{"compound": "cubic AlCuGa", "space_group": "F-43m, no. 216", "system": "wavelength: 350, thickness: 10", "method": "r²SCAN", "color coordinate b*": -24, "C*_ab": 24, "solar absorptivity of a planar surface [%]": 28, "light transmittance τ_v of a layer of thickness 10 nm under daylight illumination [%]": 32, "photon-energy span of the hyperbolic band [eV]": 0.00, "polarization contrast in reflectance at 350 nm [points]": 0}